First-principles data

Within r²SCAN, a neutral missing Fe atom (VFe) (3-fold site) in Fe12B5Si (space group Immm, #71) (36-atom supercell) is found to have a mean outward NN displacement Δr around the defect of -0.054 Å and a displacement d_max of the most displaced host atom of 0.096 Å.
A neutral missing La atom (VLa) in BaLaPd2As2 (space group P-3m1, #164) (24-atom supercell) was studied in r²SCAN, where its mean outward NN displacement Δr around the defect equals -0.013 Å and its displacement d_max of the most displaced host atom equals 0.039 Å.
Within r2SCAN+D3(BJ), neutral Pt on the Se site (Pt(Se)) (site 9 of 9) in VPt4SSe9 (space group P3m1, #156) (45-atom supercell) is found to have a mean outward NN displacement Δr around the defect of -0.095 Å and a displacement d_max of the most displaced host atom of 0.241 Å.
Neutral Se on the Te site (SeTe) (next to 1 Mo and 2 W) in ordered W0.25Mo0.75SeTe (space group Pmm2, #25) (24-atom supercell) was studied in r2SCAN+rVV10, where its mean outward NN displacement Δr around the defect equals -0.044 Å and its displacement d_max of the most displaced host atom equals 0.056 Å.
Neutral Mo on the Te site (MoTe) (site 2 of 4) in W2TiMoTe8 (space group P-6m2, #187) (36-atom supercell) was studied in r2SCAN+rVV10, where its mean outward NN displacement Δr around the defect equals -0.366 Å and its displacement d_max of the most displaced host atom equals 0.366 Å.
A neutral missing Ni atom (VNi) (9-fold site) in YNi4Ga6 (space group P-6m2, #187) (33-atom supercell) was studied in r²SCAN, where its mean outward NN displacement Δr around the defect equals -0.034 Å and its displacement d_max of the most displaced host atom equals 0.106 Å.
A neutral missing N atom (VN) (next to 4 W) in TiWN2 (space group P3m1, #156) (32-atom supercell) was studied in r²SCAN, where its mean outward NN displacement Δr around the defect equals -0.091 Å and its displacement d_max of the most displaced host atom equals 0.119 Å.
A neutral missing Sn atom (VSn) in Si3Ge2Sn (space group I-4m2, #119) (30-atom supercell) was studied in r²SCAN, where its mean outward NN displacement Δr around the defect equals -0.439 Å and its displacement d_max of the most displaced host atom equals 0.566 Å.
A neutral missing P atom (VP) (site 1 of 4) in InGa5P6 (space group Pmm2, #25) (24-atom supercell) was studied in PBEsol, where its mean outward NN displacement Δr around the defect equals -0.166 Å and its displacement d_max of the most displaced host atom equals 0.334 Å.
A neutral missing Sb atom (VSb) (4-fold site) in CaNiSb2 (space group P4/nmm, #129) (32-atom supercell) was studied in r²SCAN, where its mean outward NN displacement Δr around the defect equals -0.411 Å and its displacement d_max of the most displaced host atom equals 0.420 Å.
Neutral Se on the Te site (SeTe) in Y8SiTe3Se3 (space group R-3m, #166) (30-atom supercell) was studied in r²SCAN, where its mean outward NN displacement Δr around the defect equals -0.123 Å and its displacement d_max of the most displaced host atom equals 0.136 Å.
Within r²SCAN, a neutral Ca vacancy in BaCaZnSe3 (space group Cmcm) (36-atom cell) is found to have a mean outward NN displacement Δr around the defect of 0.032 Å and a displacement d_max of the most displaced host atom of 0.128 Å.